First-principles data

Within r²SCAN, undissociated screw dislocation with interstitial La at its core, in cubic Si in Fd-3m, #227 (Burgers vector 1/2⟨110⟩, line along ⟨110⟩, core structure: glide set, reconstructed with a double period, one defect per 15.4 Å of line) is found to have a shortest bond length of La at the dislocation core in the +1 charge state of 3.02 angstrom, a net atomic charge of La at the dislocation core from Löwdin population analysis, charge state +1 of 0.62 e, a distance of the lowest-energy site from the dislocation core centre, charge state +1 of 0.7 angstrom and a Voronoi excess volume, before segregation, of its most favourable core site at charge +1 of 3.8 %.